Simulation summary

| Formula | Symmetry | Case | Method | Remark | Result |
|---|---|---|---|---|---|
| rutile GeO2 | P42/mnm | As on Ge's site next to Ga on Ge's site, in its lowest form at each charge | DFT-r2SCAN | not checked against measurements | minimum principal component of the elastic dipole tensor for q = 0 (positive = expansive) 2.1 eV; middle principal value of the elastic dipole tensor P$_{ij}$ at q = 0 (positive = expands the crystal) 2.3 eV; P$_1$ in the 0 charge state (elastic dipole principal values ordered P$_1$ ≥ P$_2$ ≥ P$_3$, positive for dilatation of the crystal) 2.7 eV |
| bare tetragonal SrTiO3(001), TiO2-ended | - | ordered monolayer of the sulfonic acid C12H26O3S (R-SO3H → RSO3* + H*, R = dodecyl, H* on a surface anion), packing density 2.2 molecules/nm², 2 per supercell | rev-vdW-DF2 | - | number of gauche defects in the tails 0 per cell; mean number of surface anchoring bonds 2 per molecule; average O–Ti bond length (molecule–surface) 2.05 Å |
| wurtzite aluminum nitride | - | Sb$_{N}$ defect, total spin moment of 3 μB in the +3 charge state and 2 μB in the +2 charge state | DFT-r2SCAN | the spin is unsure; such values missed their lab check | PL FWHM (0 K, electron capture, initial charge +3) 0.49 eV |
| reaction (Cp)* → cyclo[CCHCHCHCH]* + H* on Ir(111) precovered with 3.9 N per nm² | - | lateral cell area: 1.03 nm² | RPBE//rev-vdW-DF2 | not checked against measurements | reaction energy at infinite separation of the adsorbed species 0.51 eV |
| reaction MoOCl4(g) + 3 SiH3N(CH3)2(g) → MoSi2(s) + SiCl4(g) + 3 CH3NCH2(g) + 5 H2(g) + H2O(g) | - | - | CCSD(T) with measured sublimation enthalpies and rev-vdW-DF2's formation energy of the solid | - | ΔH$_r$ at 298 K -1.92 eV |
| wurtzite indium(III) nitride | P6$_3$mc | Ta$_{In}$ defect, charge state +2, free-carrier scattering neglected, defect concentration 1 × 10²⁰ cm⁻³, directionally averaged | HSE06 (partly with r²SCAN force constants) + T-matrix and Boltzmann transport | the same calculation in r2SCAN missed its lab check on dopants that give free carriers; from a small supercell, whose images affect the defect strongly | lattice thermal conductivity κ$_L$ at room temperature in the mass-only approximation for defect scattering 90.9 W/(m K) |
| diamond-cubic germanium | Fd$\bar{3}$m | Pd$_{Ge}$ defect, total spin moment of 1 μB in the +1 charge state and 0 μB in the 0 charge state | HSE06 + one-dimensional multiphonon theory | the spin is unsure; such values missed their lab check badly, and real capture can be far faster | direct nonradiative multiphonon hole capture cross section at room temperature, initial charge state 0 2.1e-14 cm²; direct nonradiative multiphonon hole capture cross section at T = 150 K, initial charge state 0 2.6e-14 cm²; direct nonradiative multiphonon hole capture cross section at T = 450 K, initial charge state 0 1.7e-14 cm²; direct multiphonon hole capture coefficient at room temperature for the defect in charge state 0 4e-07 cm³/s; apparent activation energy E$_σ$ for hole capture at charge 0, from the cross-section near 300 K -0.01 eV |
| hexafluoroacetylacetone (enol) adsorbed on Si(100)-(2×1), with one NH2 and one H on each dimer, and every NH2 on the same side of the row | - | molecularly adsorbed at 0.85 per nm² | r²SCAN+rVV10 | at best metastable, as a reacted form is lower in r2SCAN+rVV10 | deformation energy of the surface 0.05 eV; deformation energy of the adsorbate 0.05 eV; interaction energy between the distorted adsorbate and distorted surface -0.72 eV; nonlocal correlation contribution to the adsorption energy (dispersion) -0.34 eV |
| a Si dangling bond (backed by three O) near the interface of SiO2 on Si(001) (model 3) | - | 3.6 Å into the amorphous SiO2 from interface 2, total charge 0, reaction: Si-H + NH3 → Si-NH2 + H2 | DFT-HSE06 | one path at one site in one model; an end point may not be fully relaxed; the reactants have a lower arrangement; not checked against measurements | initial state (IS) energy with the noninteracting neutral passivated defect and NH$_3$ gas molecule as the reference 0.21 eV |
| clean InP(110) | - | surface P atom (bonded to 3 In, and to Si of the adsorbate; 0.4 Å below the adsorbate-free surface's top heavy atom) beside reacted SiHCl3 (split into Cl2HSi (on P) and Cl (on In)), coverage = 0.68/nm2 | r²SCAN ΔSCF on r²SCAN+rVV10 geometries | its lab check passed, but had no case like this; other products may be lower | P 2p3/2 binding energy (referenced to the vacuum level of the adsorbate-free surface, calibrated to one measured line) 134.03 eV; ΔBE(P 2p3/2) vs. the substrate peak 0.71 eV; initial-state contribution to the substrate-referenced phosphorus 2p3/2 binding-energy shift 0.34 eV; final-state (screening) contribution to the P 2p3/2 binding energy shift from the substrate line 0.37 eV |
| clean Cu(111) surface | - | Sn atom (bonded to 4 F) of intact adsorbed SnF4, coverage = 1.14/nm2 | PBEsol ΔSCF on r²SCAN+rVV10 geometries | its lab check passed, but had no case like this; partly dissociated, with a bond stretched by over 18%; its calibration, in a metal, may not carry over | Sn 3d5/2 BE (vs. E$_F$, one-point calibration to experiment) 486.46 eV |
| Cu substituting for Si at the coincidence interface of B20 CoSi(001) with Ti-terminated TiN(111) | - | one solute atom per 1.15 nm², matched at 6:15 surface cells, rotated by 0°, TiN strained by 1.5% and -2.4% | RPBE | the same calculation in r2SCAN missed its lab check; an idealized interface, with no sites tried inside the TiN; the interface was relaxed in a higher electronic state; the conductor would break within itself first | ΔW$_{sep}$ per solute atom (Rice-Wang), solute on the TiN fracture surface, negative for embrittlement 1.06 eV |
| amorphous In-Zn oxide (In:Zn = 1:1) | - | Zn atom (bonded to 4 O; 2.85 Å from the defect) at interstitial H (charge +1; as a hydroxyl; nearest metals Zn at 2.3 Å, Zn at 2.3 Å, Zn at 2.6 Å, Zn at 2.9 Å and In at 3.0 Å) | HSE06 on r²SCAN geometries | such values missed their lab check; a learned potential made the glass; the sign means little, as η is near 1 | QCC C_Q for Zn-67 21.6 MHz |
| hydroxylated α-cristobalite SiO$_2$(101) (single silanols, 4.9 OH/nm²) | - | N atom (in C4H11N2Sb; bonded to 2 C and Sb) of the adsorbed product of the step O-Sb(NMe2)2* + H → O-Sb(NMe2)(NMeCH2)* + H2 (earlier: Sb(NMe2)3 binds at O-H and loses NMe2 as HNMe2), coverage = 0.61/nm2 | r²SCAN ΔSCF on r²SCAN+rVV10 geometries | not checked against measurements; the product may have lower forms | initial-state part of the N 1s shift (relative to N bonded to 2 C and Sb in gaseous Sb(NMe2)3) 1.94 eV |
| wurtzite zinc(II) oxide | P6$_3$mc | Cu$_{Zn}$ defect, total spin moment of 2 μB in the +1 charge state and 1 μB in the 0 charge state | DFT-r2SCAN | from an extrapolated curve; such values missed their lab check | Franck–Condon shift d$_{FC}$ in charge state +1, from the geometry of charge state 0 0.36 eV; dimensionless Huang–Rhys coupling constant S for the defect relaxing in charge state +1 from its charge 0 geometry 8.8 |
| (01$\bar{1}$2) surface of α-AlF$_3$ at its pentacoordinate site | - | reaction Al(DME)* + 3 F* → Al vacancy + AlF3(DME)(g) (DME = 1,2-dimethoxyethane) at a top Al atom (originally bonded to 5 F), A = 1.92 nm² per surface cell | RPBE//r²SCAN+rVV10 | not checked against measurements | energy to desorb the etch product 2.83 eV |